{"compound": "LiYPdSi", "space_group": "F4̄3m", "method": "BEEF-vdW", "hole mass (harmonic mean over directions) [m_e]": 0.246, "shear modulus (Hill average) [GPa]": 38.79, "Young's modulus (Hill average) [GPa]": 102.2, "elastic constant C11 [GPa]": 126.8, "elastic constant C12 [GPa]": 76.02}
{"compound": "Rb₂CaBrClI₂", "space_group": "Immm", "method": "mTASK", "remark": "doubtful", "hole mass (harmonic mean over directions) [m_e]": 2.219}